First-principles data

* monoclinic HfO2 (P21/c), Ni on Hf's site, charge +2, spin 1, about C1 symmetry, nucleus: O with 3 Hf at 2.14 to 2.20 Å, 2.58 Å from the atom with the most spin: r2SCAN on HSE06 geometries (remark: a lower, rearranged state exists) ¹⁷O NQCC -10.7 MHz, Voronoi spin population of the atom 0.679 electrons
* α-Al2O3 (R-3c), C on O's site, charge +1, spin 1/2, about C1 symmetry, nucleus: O with 4 Al at 1.83 to 1.99 Å, 2.51 Å from the atom with the most spin: r2SCAN on HSE06 geometries (remark: this charge is never the stable one) ¹⁷O NQCC 2.39 MHz, Voronoi spin population of the atom 0.061 electrons